Computed values

Ga2Zn2S5 (C2, #5) was studied in r2SCAN+rVV10, where its formation energy per atom equals -0.89 eV atom⁻¹.
Within PBEsol, Au3Pt13Zr4 (P-3m1, #164) is found to have an incompressibility of 237 GPa.